Simulation summary

- monoclinic Cd₄S₃Te [Cm], substitutional bromine impurity at the tellurium site (Br_Te), 1 out of 4: PBEsol calculated HOMO-LUMO gap 0.000 eV
- monoclinic PdNi₄ [C2/m], (100) surface, 3.6 Å thin film: r2SCAN net magnetic moment μ 0.8 μ_B/atom
- trigonal Ba₃Au₂Zn₂As₄ [P3̄m1]: PBEsol calculated HOMO-LUMO gap 0.000 eV
- tetragonal RhCo₃Al₄ [P4/mmm], substitutional nickel impurity at the rhodium site (Ni_Rh), 1 out of 4: r2SCAN (remark: doubtful) cell parameter a 2.878 Å, unit-cell edge length c 11.35 Å, average nearest-neighbor distance at the 14-coordinate dopant site 2.685 Å, ΔV_atom/V_atom -0.050 %